Computed values

Calculations on cleavage of the MoF$_{3}$–F bond in gas-phase MoF$_{4}$ with B2GP-PLYP-D3(BJ)//ωB97X-D3(BJ) (remark: not checked against measurements) yield a bond dissociation energy at 0 K of 4.51 eV. With ωB97M-V//ωB97X-D3(BJ), we obtain for cleavage of the TiF$_{3}$–H bond in gas-phase TiHF$_{3}$ (remark: not checked against measurements) a bond dissociation energy at 0 K of 2.31 eV. With PBE0-D3(BJ)//ωB97X-D3(BJ), we obtain for Pd(allyl)(g) → Pd(g) + allyl(g) (remark: not checked against measurements) a bond dissociation energy at 0 K of 1.69 eV. Calculations on the gas-phase dissociation CH2=CMeCOOMe → CH3C(CH2)CO + OCH3 (parent molecule: methyl methacrylate) with ωB97M-V//ωB97X-D3(BJ) (remark: not checked against measurements) yield a bond dissociation energy at 0 K of 4.16 eV. Calculations on the gas-phase dissociation Ta(OH) → Ta + OH with PBE0-D3(BJ)//ωB97X-D3(BJ) (remark: not checked against measurements; includes a large, rough spin-orbit shift; an atom's spin-orbit lowering may be too small) yield a bond dissociation energy at 0 K of 4.71 eV. Calculations on the gas-phase dissociation VOCl3 → VCl3 + O with B2GP-PLYP-D3(BJ)//ωB97X-D3(BJ) (remark: not checked against measurements) yield a bond dissociation energy at 0 K of 6.52 eV. With ωB97M-V//ωB97X-D3(BJ), we obtain for the gas-phase dissociation La(iPrCp)3 → La(iPrCp)2 + iPrCp (remark: not checked against measurements) a bond dissociation energy at 0 K of 4.49 eV. Calculations on the gas-phase dissociation HiPr-fmd → (CH3)2CHNHCHNC(CH3)2 + H (parent molecule: N,N'-diisopropylformamidine) with r2SCAN-D4//ωB97X-D3(BJ) (remark: not checked against measurements) yield a bond dissociation energy at 0 K of 3.30 eV. With PBE0-D3(BJ)//ωB97X-D3(BJ), we obtain for cleavage of the AsF$_{2}$–Br bond in gas-phase AsF$_{2}$Br (remark: not checked against measurements) a bond dissociation energy at 0 K of 2.89 eV. With ωB97M-V//ωB97X-D3(BJ), we obtain for cleavage of the InCl–Cl bond in gas-phase InCl$_{2}$ (remark: not checked against measurements) a bond dissociation energy at 0 K of 1.87 eV. With ωB97M-V//ωB97X-D3(BJ), we obtain for the gas-phase dissociation Mg(allyl)2 → Mg(allyl) + allyl (remark: not checked against measurements) a bond dissociation energy at 0 K of 2.29 eV. With PBE0-D3(BJ)//ωB97X-D3(BJ), we obtain for the gas-phase dissociation MoCl6 → MoCl5 + Cl (remark: not checked against measurements) a bond dissociation energy at 0 K of 1.31 eV.